r²SCAN+rVV10 gives monoclinic SrGeO$_{3}$(11$\bar{1}$) deposited on hexagonal InN(10$\bar{1}$0) a work per unit area to separate the interface into two free surfaces of 1.02 J/m², a shortest interatomic distance across the interface of 1.90 angstrom and a dipole-induced potential shift at the interface of -0.39 eV.
r²SCAN+rVV10 gives tetragonal HfH$_{2}$(101) deposited on cubic YIr$_{2}$(100) a work per unit area to separate the interface into two free surfaces of 3.10 J/m², a shortest interatomic distance across the interface of 1.73 angstrom and a CPD of -0.89 eV.
r²SCAN+rVV10 gives Cmcm BaPd(010) on C2/m Sc2Si2O7(010) (remark: this method failed a lab check: work of separation) a work per unit area to separate the interface into two free surfaces of 1.18 J/m².
r²SCAN+rVV10 gives γ′-Cu$_{3}$Al(001) deposited on fcc Ni(111) a work per unit area to separate the interface into two free surfaces of 3.89 J/m², a shortest interatomic distance across the interface of 2.36 angstrom and a CPD of -0.47 eV.
r²SCAN+rVV10 predicts that cubic AlP(110) deposited on monoclinic Y$_{2}$GeO$_{5}$(20$\bar{1}$) has a work per unit area to separate the interface into two free surfaces of 1.21 J/m², a shortest interatomic distance across the interface of 1.73 angstrom and a dipole-induced potential shift at the interface of 0.83 eV.
r²SCAN+rVV10 gives P63/mmc Zr3Al3C5(0001) on P4/nmm PrOI(001) (remark: this method failed a lab check: work of separation) a work per unit area to separate the interface into two free surfaces of 0.37 J/m².
r²SCAN+rVV10 gives R-3m Al4C3(0001) on P63mc ZnO(0001)A a work per unit area to separate the interface into two free surfaces of 2.28 J/m², a shortest interatomic distance across the interface of 1.96 angstrom and a dipole-induced potential shift at the interface of -0.05 eV.
r²SCAN+rVV10 predicts that Mg(0001) on Ti2N(101) (anti-rutile structure) has a reversible work per unit area to separate the interface into two free surfaces of 2.04 J/m², a work of adhesion W$_{ad}$ (at most 2γ_metal) of 1.33 J/m², a Young–Dupré contact angle of 0 ° and a separation between the metal and substrate slabs of 2.05 angstrom.
r²SCAN+rVV10 gives cubic Ge(100) deposited on cubic BaS(100) a work per unit area to separate the interface into two free surfaces of 0.55 J/m², a shortest interatomic distance across the interface of 2.39 angstrom and a dipole-induced potential shift at the interface of 1.30 eV.
r²SCAN+rVV10 predicts that C2/c Cu6Sn5(001) on P21212 Pd7Se4(010) has a work per unit area to separate the interface into two free surfaces of 2.09 J/m², a shortest interatomic distance across the interface of 2.45 angstrom and a CPD of -0.71 eV.
r²SCAN+rVV10 gives P21/m TiS3(001) on Fm-3m HfO2(110) a work per unit area to separate the interface into two free surfaces of 0.66 J/m², a shortest interatomic distance across the interface of 2.87 angstrom and a dipole-induced potential shift at the interface of -0.61 eV.
r²SCAN+rVV10 predicts that orthorhombic SnS(100) deposited on orthorhombic MgB$_{7}$(001) has a work per unit area to separate the interface into two free surfaces of 1.82 J/m², a shortest interatomic distance across the interface of 1.91 angstrom and a dipole-induced potential shift at the interface of 0.01 eV.